Calculated properties

an interstitial O2 molecule in a-GaZnO with Ga:Zn = 1:1 (Fermi level at the bottom of the conduction band, with O2 gas as the reference state) was studied in HISS (remark: a learned potential made the glass; not checked against measurements, and a related check on crystals missed; without dispersion), where its SD of E_f over sites next to voids (q = 0) equals 0.28 eV, its SD of E_f over sites next to voids (q = -1) equals 0.49 eV and its SD of E_f over sites next to voids (q = -2) equals 0.42 eV.